GaAs (space group F-43m), Mn on Ga's site at the As core of the 30° Shockley partial, Burgers vector 1/6⟨112⟩, line along ⟨110⟩, glide plane (111), core structure: glide set, with its core atoms paired along the line, one defect per 16.0 Å of line by HSE06 on r2SCAN geometries (remark: not checked against measurements; includes the potential of a charged line, which depends on the cell) => ε(0/-1) − E_VBM,bulk at the core 0.21 eV